Simulation summary

[r²SCAN with HSE06 band edges] clinoenstatite (MgSiO3) (P21/c), Mg on Si's site, site 4e at 0.05 0.16 0.82: unpaired electrons (charge +2) = 2, unpaired electrons (charge +1) = 1, unpaired electrons (charge 0) = 0.00, unpaired electrons (charge -1) = 1, unpaired electrons (charge -2) = 0.00
[DFT (r2SCAN)] tetragonal Fe₅B₃ (110) (I4/mcm), B termination above Fe₄B₂: work function = 5.06 eV
[DFT (r2SCAN)] orthorhombic UPtGe (101) (Imm2), 2 Ge termination above 2 Pt and, on the other side, U termination above U and 2 Pt: mean surface energy = 1.68 J/m², mean tensile surface stress averaged over directions = 1.1 N/m
[r²SCAN+U] orthorhombic La₂NiO₃F₂ (Cccm), La–Ni exchange defect, charge: 0 (remark: ends as another defect, in which an exchanged atom lies far from the site that it was given): energy to exchange two nearby atoms = 3.05 eV
[r²SCAN+rVV10] BN (P63/mmc): exfoliation energy = 16.7 meV/Å², exfoliation energy = 45 meV/atom, exfoliation energy from a better stacking = 21.7 meV/Å², layer ionisation energy = 6.04 eV
[r²SCAN with HSE06 band edges] trigonal SiC (carborundum) (P3m1), N(C), site 1a at 0 0 0.55: transition level below conduction band (+1/0) = 0.05 eV [observed: SiC (4H, P63mc): defect level below the conduction band 50 meV (for N, donor, hexagonal site)]
[r²SCAN+rVV10] monoclinic Ta₂RhS₆ (40-1) (C2/m), S termination above S, Ta, S and Rh: outer atoms move out from slab middle (S) = -0.71 Å
[hybrid DFT (HSE06)] Cd2SeS (P-4m2), F on Se's site: transition level above valence band (+1/0) = 1.74 eV, transition level below conduction band (+1/0) = 0.02 eV
[r²SCAN+U] triclinic BaMoF₆ (10-1) (P-1), F termination above F, F and BaMo, from the bulk band edges: electron affinity = 5.09 eV
[hybrid DFT (HSE06)] BaCa2MgSi2O8 (P-3), Li on Ca's site (remark: further charges may be stable): transition level above valence band (0/-1) = 0.85 eV, transition level below conduction band (0/-1) = 6.08 eV
[r²SCAN+rVV10 with HSE06 band edges] cubic indium monoarsenide (F-43m), P(In), in the growth that favours it most (remark: further charges may be stable): formation energy with Fermi level at valence band top (charge +2) = 0.84 eV, formation energy with Fermi level at valence band top (charge +1) = 1.21 eV
[r²SCAN with HSE06 band edges] hexagonal tungsten bronze-type aluminium trifluoride, Liᵢ, in the growth that favours it most: formation energy with Fermi level in mid gap = -1.06 eV
[DFT (r2SCAN)] monoclinic Sr₂YNbO₆ (strontium yttrium niobate) (P2₁/c), (001) surface plane, O termination above 2 Sr, from the bulk band edges: electron affinity = 0.65 eV
[DFT (r2SCAN)] cubic VFe (110) (Pm-3m), VFe termination above VFe: outer atoms move out from slab middle (V) = -0.01 Å, outer atoms move out from slab middle (Fe) = -0.07 Å
[r²SCAN with HSE06 band edges] K2HfH6 (P-62m), Ta on Hf's site, in equilibrium with the phases into which the crystal would decompose: formation energy with Fermi level in mid gap = 0.08 eV
[hybrid DFT (HSE06)] α-aluminum(III) oxide (R-3c), Si(Al)-N(O) associate: net spin moment (charge +3) = 1 μB, net spin moment (charge +1) = 1 μB, net spin moment (charge 0) = 0 μB, net spin moment (charge -2) = 0 μB
[r²SCAN with HSE06 band edges] cubic Nb₃Sb₂Te₅ (I-43m): p type limit above valence band = 0.40 eV, n type limit below conduction band = 0.57 eV
[hybrid DFT (HSE06)] antiperovskite Mg₃BiN, O(Bi): transition level above valence band (+1/0) = 1.04 eV, transition level below conduction band (+1/0) = 0.23 eV, transition level above valence band (0/-1) = 1.25 eV, transition level below conduction band (0/-1) = 0.01 eV
[DFT (r2SCAN)] orthorhombic Cr₂IrB₂ (100) (Pnnm), Cr termination above IrB₂: tensile surface stress averaged over directions = 1.3 N/m
[r²SCAN with HSE06 band edges] monoclinic Cu₂B₂SeS₃ (C2), F(S), site 4c at 0.25 0.77 0.31 (remark: further charges may be stable): transition level above valence band (+1/-1) = 1.76 eV, transition level below conduction band (+1/-1) = 0.81 eV
[r²SCAN+rVV10 with HSE06 band edges] hexagonal CdS (cadmium monosulfide) (P6₃mc), P(S), site 2a at 0 0 0.19, in the growth that favours it most: formation energy with Fermi level in mid gap = 1.19 eV
[DFT (r2SCAN)] D022 titanium trialuminide (I4/mmm), single tin impurity atom (remark: it replaces Al; with a chemical potential of -0.31 eV for the replaced atom): heat of solution from its element = 0.19 eV
[DFT (r2SCAN)] orthorhombic Mg₆Ir (111) (Cmcm), Mg termination above Mg, Mg, Mg and Ir: surface energy = 0.93 J/m2
[r²SCAN+rVV10 with HSE06 band edges] Zn3BeTe4 (I-42m), Te vacancy (remark: further charges may be stable): zero phonon line (hole capture at charge -2) = 1.59 eV, relaxation energy (hole capture at charge -2) = 0.47 eV, mean phonon energy (hole capture at charge -2) = 20 meV, classical barrier to nonradiative capture (hole capture at charge -2) = 0.68 eV, emission peak if radiative (hole capture at charge -2) = 1.12 eV, emission width at 300 K (hole capture at charge -2) = 0.37 eV